DFT results

Formula  Symmetry  Case  Functional  Remark  Maximum zone-center phonon frequency (no LO-TO splitting) [cm-1]
Ti5NbAl2C4  P3m1, no. 156  -  DFT (PBEsol)  without LO-TO splitting  674
ordered HgSe0.5Te0.5  I-42d, no. 122  -  DFT (PBEsol)  without LO-TO splitting  166
Ba2Ca2SiGeTe8  Pm  -  r2SCAN meta-GGA  without LO-TO splitting  371
Si3Ge2Sn  I-4m2, no. 119  -  DFT (PBEsol)  without LO-TO splitting  450
α-WC  -  -  DFT-LDA  without LO-TO splitting  632
Na2CdSnBr6  R3, no. 146  -  DFT (PBEsol)  without LO-TO splitting  153
ordered Sn0.5Ge0.5O2  I-4m2, no. 119  -  DFT (PBEsol)  without LO-TO splitting  782
Ca2Au3Ga  Pmm2, no. 25  using the Ba2Au3Ga cell parameters  PET-OMat-S (machine-learned potential)  without LO-TO splitting  143